At the r2SCAN+rVV10 level, BaInSb (space group P3m1, #156) shows an elastic shear modulus of 17 GPa and a tensile modulus of 44 GPa.
At the DFT-r2SCAN level, Cu2EuLiP2 (space group P-3m1, #164) shows an elastic shear modulus of 53 GPa and a tensile modulus of 132 GPa.
According to r2SCANh, In16O40Sr15Zn (space group P1, #1) has a net spin moment of 0.00 μ_B/atom.
According to DFT-r2SCAN, IrMo24Si7 (space group Im-3, #204) has a theoretical band-gap energy of 0.00 eV.
At the DFT-r2SCAN level, Cu4MgY (space group F-43m, #216) shows an E_f of -0.22 eV atom⁻¹.
At the r2SCAN+rVV10 level, a nitrogen interstitial (N_i) in CdSTe4Zn4 (space group Imm2, #44) shows a binding energy (BE) of one additional N atom of -3.02 eV, an excess volume of the cell with one added N atom over the pristine cell of 14.4 Å³ and a change in total magnetization of the cell upon insertion of one N atom of 1 μ_B.
According to DFT-r2SCAN, Al4W (space group Cm, #8) has a net spin moment of 0.00 μ_B/atom.
According to r2SCAN+rVV10, CdAu2SnTe2Se2 (space group C2) has a smallest principal value of the conduction-band effective mass tensor of 0.40 m_e, a largest principal value of the conduction-band effective mass tensor of 1.47 m_e, a vertical energy gap from the conduction band edge to the next band up of 1.03 eV, a smallest vertical gap to the next band up among states near the conduction band edge of 0.87 eV, an abs(Ec↑ − Ec↓) of 0.00 eV and a lowest hole effective mass in any crystal direction of 0.43 m_e.
At the NEVPT2 level, stannite CuZn2GaSe4 (space group I-42m) shows a ligand-field excitation energy to the ⁴T_1(F) state of cobalt(II) of 0.834 eV and a Co²⁺ ⁴A_2 → ⁴T_1(P) transition energy of 2.35 eV.
At the DFT-HSE06 level, Na15Pt8InH16F64 (space group C2) shows a theoretical band-gap energy of 1.99 eV.
According to DFT-r2SCAN, ErPPd (space group Pnma, #62) (remark: 4f levels left out) has a theoretical band-gap energy of 0.00 eV.
At the DFT-HSE06 level, AsBiCa3 (space group Pmmn, #59) shows a theoretical band-gap energy of 1.17 eV.
According to r2SCAN+D4, the (010) surface of VS2I2 (space group P-1) has a surface energy per unit area of 0.19 J m⁻².
At the DFT-r2SCAN level, β-Sn2P2O7 (space group P-1) shows a bulk modulus of 17 GPa.
According to the study of adsorption in HSE06+D4 (starting from r2SCAN's structures), the (001) B2Cr5Si surface (space group I4/mcm, #140) has a H adsorption energy (HSE06+D4) of -0.46 eV, a N adsorption energy (HSE06+D4) of -1.42 eV and a HSE06-D4 adsorption energy of H relative to that of N of 0.96 eV.
At the DFT-r2SCAN level, interstitial Cl in Li5Sr2Pd5 (space group Pmmm) shows an excess volume of the cell with one added Cl atom over the pristine cell of 42.9 Å³ and a change in total magnetization of the cell upon insertion of one Cl atom of 0.00 μ_B.